DFT results

Within r2SCAN, a Zn atom (neighbours O at 1.86, 1.94, 2.14 and 2.17 Å; H at 1.76 Å; nearest metal Zn at 2.87 Å; 1.76 Å from the defect) at interstitial H (charge 0; as H on metal; nearest metals Zn at 1.8 Å, Ga at 3.1 Å, Zn at 3.2 Å, In at 3.2 Å and In at 3.3 Å) in InGaZnO4 (amorphous, low density, 5.24 g/cm³) (remark: a learned potential made the glass; the isotropic part lacks core polarization; this form is never the stable one in HSE06) is found to have a Fermi contact term a_iso for ⁶⁷Zn of -91.0 MHz, a ⁶⁷Zn hyperfine principal value (smallest in magnitude) of -71.0 MHz, a principal value of A(⁶⁷Zn) with the second-largest magnitude of -91.0 MHz and a largest-magnitude principal value of the ⁶⁷Zn hyperfine tensor of -111 MHz.